{"formula": "Sn at the hcp Ru Σ7 (21-30)[0001] symmetric tilt GB", "case": "Γ = 1/0.61 atoms/nm²", "xc": "r2SCAN", "remark": "not checked against measurements; the host has moments that may be an artifact", "FS segregation energy with the solute staying at the site exposed by cleavage, substitutional site in bulk Ru as zero (negative = bound) [eV]": -2.35}